Calculated properties

Task: estimate the rSCAN result for LaPdPb2 (P4/mmm) (remark: doubtful: it includes the strain energy of another functional's geometry).
Answer: excess enthalpy over a mechanical mixture of Pm-3m LaPb3 and Pm-3m LaPd3 150.8 meV per atom

Q: What does PET-OMAD-S (machine-learned potential) give for LaPd2Pb (P4/mmm) (remark: doubtful: the cell and its end members may not have kept one structure)?
A: The excess enthalpy over a mechanical mixture of Pm-3m LaPb3 and Pm-3m LaPd3 is -8.797 meV per atom.